Compound & Case & Method & Remark & H − H(separated reactants) at 298 K [kJ mol⁻¹] \\
\hline
reactant complex of the gas-phase abstraction Pt(CH3)3Cp + F → Pt(CH2)(CH3)2Cp + HF & in the doublet electronic state & PW6B95-D3(BJ)//ωB97X-D3(BJ) & not checked against measurements & -170.4 \\
product complex of the gas-phase protolysis Rh(MeCp)(chd) + PH3 → Rh(PH2)(chd) + MeCpH & singlet; MeCpH: 1-methylcyclopentadiene, chd: 1,3-cyclohexadiene & r2SCAN-D4//ωB97X-D3(BJ) & not checked against measurements & 25.8 \\
reactant complex of the gas-phase oxidative addition Rh(acac) + SiHCl3 → RhH(SiCl3)(acac) & triplet; acac: acetylacetonate & PW6B95-D3(BJ)//ωB97X-D3(BJ) & not checked against measurements; a ground state's spin is unsure & -80.8 \\
the reactant complex of the gas-phase ligand exchange WH(O)Cl3 + AlH3 → WH2(O)Cl2 + AlH2Cl & singlet & PBE0-D3(BJ)//ωB97X-D3(BJ) & not checked against measurements & -114.1 \\